Simulation summary

crystal; system; method; remark; ΔE_ads (negative means binding) [eV]
WCl5 on hydroxylated α-cristobalite SiO2(101) with 4.9 Q3 silanols per nm²; molecularly adsorbed at 0.61 per nm²; ωB97M-V//r2SCAN+rVV10; the same calculation in r2SCAN+rVV10 missed its lab check; -1.12
adsorbed HfCl4 on the hydroxylated (001) surface of monoclinic HfO2, with 7.6 bridging OH groups per nm²; molecularly adsorbed at 0.95 per nm²; RPA@PBEsol//r2SCAN+rVV10; "not checked against measurements; partly dissociated, with a bond stretched by over 18%"; -2.65